{"compound": "Ag₃BiTe₃", "space_group": "R-3, rhombohedral", "method": "r2SCAN+rVV10", "ab-plane effective electron mass [m0]": 0.23, "effective electron mass in the c direction [m0]": 0.31}
{"compound": "La₂RuPt₃Al₄", "space_group": "P-4m2, tetragonal", "method": "r2SCAN", "density of states at the Fermi level with spin-orbit coupling [per eV per atom]": 0.54, "E_coh with spin-orbit coupling [eV atom⁻¹]": 5.44}
{"compound": "RbK₂LiPb₄", "space_group": "Cmcm, orthorhombic", "method": "r2SCAN", "me*[010] [m0]": 0.24, "electron effective mass along a [m0]": 0.24, "effective electron mass in the c direction [m0]": 0.51}
{"compound": "Mg₃GeI₈", "space_group": "R-3m, rhombohedral", "method": "r2SCAN+rVV10", "magnitude of the Ge quadrupole coupling constant [MHz]": 0.183, "highest Ge NQR frequency [MHz]": 0.030}
{"compound": "CsRb₂Ag₂Cl₇", "space_group": "I4/mmm, tetragonal", "method": "r2SCAN+rVV10", "shortest Ag–Cl distance [Å]": 2.54, "shortest Rb–Cl distance [Å]": 3.23, "shortest Cs–Cl distance [Å]": 3.56}
{"compound": "Nb4VMo", "space_group": "P-3m1", "method": "r2SCAN", "mean Bader basin volume V_Bader of Nb [Å^3]": 17.1, "mean Bader basin volume V_Bader of V [Å^3]": 13.1, "mean Bader basin volume V_Bader of Mo [Å^3]": 19.7}
{"compound": "HfRu₂RhB", "space_group": "P4/mmm, tetragonal", "method": "r2SCAN", "imaginary part of the interband dielectric function at 0.5 eV": 20, "imaginary part of the interband dielectric function at 0.75 eV": 21, "imaginary part of the interband dielectric function at 1 eV": 17, "imaginary part of the interband dielectric function at 1.25 eV": 13, "imaginary part of the interband dielectric function at 1.5 eV": 16, "imaginary part of the interband dielectric function at 2 eV": 16}
{"compound": "Ag₂ZnGa", "space_group": "P4/mmm, tetragonal", "method": "r2SCAN", "hyperbolic spectral bandwidth Δ(ħω) [eV]": 0.00, "mean interband ε″ (800–2500 nm)": 37}
{"compound": "Dy₂Ni₂Sn", "space_group": "P4/mbm, tetragonal", "method": "r2SCAN", "resistivity–mean free path product along the worst axis [×10⁻¹⁶ Ω m²]": 20.3}
{"compound": "copper(II) pyrovanadate (Cu₂V₂O₇)", "space_group": "C2/c, monoclinic", "method": "r2SCAN", "c-axis hole effective mass [m0]": 0.94, "hole eff. mass (b direction) [m0]": 1.6, "mh* (⊥ bc plane) [m0]": 9.1}
{"compound": "Ag2NpBr5", "space_group": "P1", "method": "r2SCAN+rVV10 shifted to the HSE06 gap", "direct absorption onset at α = 1 μm⁻¹ [eV]": 3.17, "computed E_onset − Eg [eV]": 0.13, "direct absorption onset at α = 10 μm⁻¹ [eV]": 4.08, "direct absorption coefficient at 589 nm [per μm]": 0.00, "ideal PCE at 0.5 μm absorber thickness (direct transitions only) [%]": 2.3}
{"compound": "K₂CaYbP₂", "space_group": "P-4m2, tetragonal", "method": "r2SCAN+rVV10", "E_above_hull [meV atom⁻¹]": 38, "E_coh [eV atom⁻¹]": 3.19, "ρ [g/cc]": 3.21, "heat of formation with spin-orbit effects included [eV atom⁻¹]": -0.952}
{"compound": "Pa₂ICl₈", "space_group": "C2/m, monoclinic", "method": "HSE06", "computed E_gap [eV]": 0.84}
{"compound": "SrPd₂As₂", "space_group": "P4/nmm, tetragonal", "method": "r2SCAN", "average Bader charge of Sr [e]": 1.44, "average Bader charge of Pd [e]": -0.38, "average Bader charge of As [e]": -0.34}
{"compound": "SrAg₂BSe₄", "space_group": "I222, orthorhombic", "method": "r2SCAN", "real part of the dielectric function at 633 nm": 3.5, "dielectric loss factor ε″ at 633 nm wavelength": 1.7}
{"compound": "ScRh₂PtB", "space_group": "P4/mmm, tetragonal", "method": "r2SCAN", "σ_abs/V for a small spherical nanoparticle in water at λ = 400–700 nm [μm²/μm³]": 10, "σ_abs/V for a small spherical nanoparticle in water at λ = 700–1350 nm [μm²/μm³]": 2.4}